| Crystal | Symmetry | Case | Method | Remark | Principal value of A(⁴⁷Ti) with the smallest magnitude [MHz] | ⁴⁷Ti principal hyperfine coupling constant (intermediate in magnitude) [MHz] | Principal value of A(⁴⁷Ti) with the largest magnitude [MHz] | Core correction A_1c to the isotropic ⁴⁷Ti HFCC [MHz] |
|---|---|---|---|---|---|---|---|---|
| rutile TiO2 | P42/mnm | Al on Ti's site next to Mg on Ti's site, charge 0, spin 1/2, about C1 symmetry, nucleus: Ti with 6 O at 1.80 to 2.11 Å, 3.93 Å from the atom with the most spin | HSE | a lower, rearranged state exists | -0.48 | -0.57 | -1.31 | -0.06 |
| beta-gallium oxide | C2/m | Ti–Li defect pair (Ti_Ga–Li_Ga), charge 0, spin 1/2, on the Ga site with 4 O at a mean 1.84 Å and the Ga site with 6 O at a mean 2.00 Å, about C1 symmetry, nucleus: Ti with 6 O at 1.75 to 2.21 Å, part of the defect, 4.52 Å from the atom with the most spin | HSE | transition-metal guests' couplings missed their lab check | -0.06 | -0.08 | -0.21 | -0.01 |
| o-hafnium oxide | Pca21 | Ti on the Hf site (Ti_Hf), charge +2, spin 1, about C1 symmetry, nucleus: Ti with 7 O at 1.91 to 2.25 Å, part of the defect, 2.25 Å from the atom with the most spin | HSE | transition-metal guests' couplings missed their lab check; a lower, rearranged state exists; much of the isotropic part may be the PAW potential's error; the electron may be partly the host's own; the orbital term is left out, and may be large | 3.17 | 3.34 | 3.59 | -1.51 |